Compound & Symmetry & Case & Theory & Result \\
\hline
zinc-blende GaP & F-43m & Cu at an interstitial site, charge +1 & DFT (r2SCAN) & isotropic on-site force constant of Cu 2.4 eV/Å² \\
α-Al2O3 & - & Cu at an interstitial site, charge +1 & hybrid DFT (HSE06) & on-site IFC of Cu (softest axis) 6.4 eV/Å²; intermediate principal value of the onsite force-constant tensor Φ_ii of the copper atom 6.4 eV/Å²; on-site force constant of Cu along the stiffest direction 18.8 eV/Å² \\